{"compound": "RuGa2", "space_group": "Fddd", "method": "PET-OMATPES (a learned potential that was trained on r2SCAN), at its own relaxed structure and not DFT's", "volume [Å³/atom]": 14.0}